DFT results

## scheelite-type yttrium arsenate
PBEsol results
hole mass (harmonic mean over directions): 1.743 m_e
shear modulus (Hill average): 73.14 GPa
Young's modulus (Hill average): 189.8 GPa
elastic constant C11: 271.2 GPa
elastic constant C12: 129.6 GPa
elastic constant C13: 98.49 GPa

## Mg2NiPdO6 (space group #146)
r2SCAN results
shear modulus (Hill average): 90.21 GPa
Young's modulus (Hill average): 232.0 GPa
energy of mixing from MgNiO3 and MgPdO3 in the R-3 structure: 7.613 meV/atom
Poisson's ratio (Hill average): 0.286
longitudinal speed of sound in a polycrystal: 7.606 km/s
transverse speed of sound in a polycrystal: 4.163 km/s